Calculated properties

## Zr2Mn2Si2C (space group #12)
r²SCAN + spin-orbit coupling results
zirconium orbital moment m_orb for the [1 0 0.84] spin direction: -0.002 μ_B
manganese orbital moment m_orb for the [1 0 0.84] spin direction: 0.024 μ_B
zirconium orbital moment m_orb for the [0.04 0 1] spin direction: -0.002 μ_B
manganese orbital moment m_orb for the [0.04 0 1] spin direction: 0.012 μ_B

## Ca3Ga2Ge3O12 (space group Ia-3d), at 600 K
DFT-r2SCAN results
3rd-order/2nd-order force ratio in percent for thermal displacements with classical statistics: 21
% of heat-carrying phonon scattering from 4ph processes: 6
wave-like tunneling share of κL in percent: 29

## AgNb3O8 (space group #72)
GW (G₀W₀@r²SCAN) results
computed E_gap: 3.5 eV

## Co2Ni9Ga (space group #123)
r²SCAN + spin-orbit coupling results
magnetic anisotropy constant K: 0.64 MJ/m³
magnetic anisotropy energy (MAE): 0.051 meV per magnetic atom
anisotropy field: 1.8 T
κ (magnetic hardness): 1.02
upper bound on (BH)_max: 153 kJ/m³

## CrBAsO (space group #26)
r²SCAN + spin-orbit coupling results
mL(Cr) with spins along the c direction: -0.007 μ_B
orbital moment μL of Cr for b-axis magnetisation: -0.008 μ_B

## osmium ditelluride (space group #58), substitutional arsenic on the tellurium site
DD-RSH-CAM results
(0/1−) level relative to the valence band maximum: 0.01 eV
(0/1−) level's depth below the conduction band minimum: 0.98 eV

## strontium azide (space group #70), T/K = 300
DFT-r2SCAN results
κL,a: 2.7 W/mK
lattice thermal conductivity κl in the b direction: 3.0 W/mK
c-axis lattice thermal conductivity: 1.9 W/mK

## bismoclite (bismuth oxychloride), oxygen self-interstitial
r²SCAN+rVV10 with HSE06 band edges results
(2+/1+) level relative to the valence band maximum: 0.05 eV

## lithium disilicate (space group #37)
DFT-r2SCAN results
powder SHG coefficient: 0.11 pm/V
largest second-harmonic generation d coefficient for all-parallel polarisations: 0.18 pm/V

## Cu2ZnSnS4 (space group I-42m)
GW (G₀W₀@r²SCAN) results
computed Eg^dir: 0.99 eV
computed band gap with SOC: 0.97 eV
computed minimum direct band gap with spin-orbit coupling: 0.97 eV

## Cs2Au2UTe4 (space group #12)
r²SCAN+rVV10 results
Au quadrupolar coupling magnitude: 513 MHz
highest nuclear quadrupole resonance frequency of gold: 260 MHz

## NbVMn4 (space group #216)
DFT-r2SCAN results
Curie–Weiss temperature: -2160 K

## LaMg8Ir4 (space group I4/mmm)
DFT-r2SCAN results
EFG tensor eigenvalue Vzz for Ir: -41.4 ×10²¹ V/m²
η of the EFG at Ir: 0.08

## monoclinic zirconia, substitutional strontium on the zirconium site neighboring substitutional nitrogen on the oxygen site
DFT-HSE06 results
remark: N_O–Sr_Zr(+5) may not be converged; shallow levels aren't counted
highest stable q: 5 e

## barium trisulfide (space group #18)
r²SCAN + spin-orbit coupling results
remark: The undoped crystal's own electrons and holes change the coefficient by 10 μV/K or more up to 10¹⁸ per cm³ at 900 K, and the second set's often at heavier doping and lower temperature too. Those values hang on the gap, and on giving electrons and holes the same relaxation time. r2SCAN usually makes a gap too narrow. HSE06 gives these bands a gap of 1.98 eV
Seebeck coefficient α at 600 K without doping: -766 μV K⁻¹

## lithium metagermanate (space group #36), germanium self-interstitial, at the defect's most favorable μ limit
r²SCAN with HSE06 band edges results
remark: further charges may be stable
formation energy (EF = Eg/2): 2.53 eV